Simulation summary

MgPbSn4Se6 [P2/m] was studied in r2SCAN, where its a-axis lattice constant equals 7.374 Å, its unit cell dimension b equals 4.223 Å and its lattice parameter c equals 10.30 Å.

ScCu4P2 [P42/mnm] was studied in r2SCAN, where its a-axis lattice constant equals 7.081 Å and its lattice parameter c equals 3.700 Å.